DFT results

H2S adsorbed on bare Ir(111), coverage 0.98 per nm², intact; rev-vdW-DF2 (remark: at best metastable, as a reacted form is lower in r2SCAN+rVV10); shortest bond from adsorbate S to surface Ir: 2.34 Å